Calculated properties

DFT-r2SCAN predicts that Sn2GeSi5 (Cmm2) has a me* of 0.32 m_0. DFT-PBE predicts that Mg5ZnO6 (C2/m) (+1.5% biaxial strain in the (010) plane, other dimensions held) has a me* of 0.31 m_0.